Computed values

α-Sr2VO4 (I4/mmm), K substituting for V, 1 in 5 / r2SCAN / density of states within about 0.4 eV of the Fermi energy: 0.120 states/eV per atom / spin polarization near the Fermi level: 55.67 % / net magnetic moment of the simulation cell (spin only): 1 μB / maximum spin magnetic moment on a single atom: 0.408 μB
magnesium diboride (MgB2), (10-11) thin film, t ≈ 11 Å, outermost Mg atoms replaced with Al / LDA / density of states within about 0.2 eV of the Fermi energy: 0.248 states/eV per atom
TaCrGe (P-62m, No. 189) / PBEsol / calculated bandgap energy: 0.00 eV
Fe4Pt4Ni (I4/mmm, No. 139), (100) surface, slab thickness = 16.1 Å / r2SCAN / work function: 4.67 eV
MgScNi (P4/mmm, No. 123), (110) surface, slab thickness = 9.0 Å / HSE06 / density of states within about 0.2 eV of the Fermi energy: 0.563 states/eV per atom
LaYSbBi (R3m) / LDA / density of states within about 0.4 eV of the Fermi energy: 0.193 states/eV per atom
hexagonal YGaO3 (P63cm, No. 185), titanium-for-yttrium substitution (site 1 of 2), 1 of 6 replaced / PBEsol (remark: doubtful: the moment doesn't fit the electron count, so bands are partly filled on this k-mesh) / net magnetic moment of the simulation cell (spin only): 0.812 μB / maximum spin magnetic moment on a single atom: 0.565 μB
ordered Hf1.5Ti0.5Pd (P4mm, No. 99) / HSEsol / calculated bandgap energy: 0.00 eV
HgInCl (I4/mmm, No. 139), lead-for-indium substitution, 1 of 10 replaced / rVV10 / density of states within about 0.4 eV of the Fermi energy: 0.210 states/eV per atom
MgZnSnO4 (Cm, No. 8), neutral tin vacancy defect (4-fold site), 28-site supercell / WC / net magnetic moment of the simulation cell (spin only): 4 μB / maximum spin magnetic moment on a single atom: 0.656 μB
RhCo4 (P-6m2), Fe substituting for Co (site 1 of 5), 12.5% Fe / PBEsol+DMFT / highest long-lived on-site d-electron moment in the paramagnetic (PM) phase: 1.479 μB / largest equal-time local magnetic moment of any d shell: 2.282 μB
Mg2Cd3HgTe6 (P-4m2, No. 115), neutral cadmium-on-tellurium antisite defect (site 2 of 3), 24-site supercell / M05-2X / calculated largest energy gap near the Fermi level: 1.766 eV / calculated E_LUMO − E_HOMO: 0.000 eV
Sc2Zn2Sn (P4/mbm, No. 127), (100) surface, slab thickness = 6.8 Å / r2SCAN / density of states within about 0.2 eV of the Fermi energy: 0.663 states/eV per atom
InGaSSe (P2/m), (100) surface, 14.2 Å film / PBEsol / avg. NN distance rNN: 2.445 Å / film thickness t from the outermost nuclear positions: 12.35 Å / smallest interatomic separation: 2.292 Å
ordered Sn0.4Ge0.2Si0.4 (P1, No. 1), antimony-for-tin substitution (site 2 of 4), 1 of 12 replaced / r2SCAN / unit-cell parameter a: 4.194 Å / b-axis length: 5.967 Å / lattice parameter c: 11.06 Å / average nearest-neighbor distance at the 4-coordinate dopant site: 2.748 Å / ΔV_atom/V_atom: 0.644 %
In4BiTe3 (I4/mmm, No. 139), phosphorus-for-tellurium substitution (site 1 of 2), 1 of 12 replaced / r2SCAN+SOC (remark: doubtful: it includes the strain energy of another functional's geometry) / substitution energy: 0.85 eV
ordered In0.8Ga0.2As0.8Sb0.2 (Cm, No. 8), (010) surface, slab thickness = 4.3 Å / LDA (remark: doubtful: it includes the strain energy of another functional's geometry) / surface energy γ: 0.54 J m-2
WMo5C3 (Cm, No. 8), neutral molybdenum vacancy defect (site 4 of 5), 36-atom supercell, referenced to the pure elements / r2SCAN / energy of formation: 2.43 eV
TaW3S7Se (Pm, No. 6), neutral sulfur vacancy defect (site 6 of 7), 24-site supercell / HSE06+D3(BJ) / density of states within about 0.4 eV of the Fermi energy: 0.208 states/eV per atom
Mg2RhSi (P63/mmc, No. 194), (10-10) surface, slab thickness = 10.8 Å / r2SCAN+SOC (remark: doubtful: it includes the strain energy of another functional's geometry) / surface energy γ: 1.72 J m-2
GdZnSn2 (P4/nmm) / r2SCAN (remark: doubtful: it includes the strain energy of another functional's geometry) / formation energy from the elements: -0.46 eV per atom
CrRh2 (Cmcm), (010) surface, 13.7 Å film / HSE12s / calculated bandgap energy: 0.00 eV
Na3HgF6 (R3, No. 146) / PBEsol (remark: doubtful: the average over energy may be far from the value at the Fermi level itself, and can even change the other way) / density of states within about 0.4 eV of the Fermi energy: 0.550 states/eV per atom
TiVS4 (I41md, No. 109) / MS-PBEl (remark: doubtful: it includes the strain energy of another functional's geometry) / energy of mixing ΔE_mix (reference states: TiS2 and VS2, both in space group P42/mnm): 22.66 meV atom⁻¹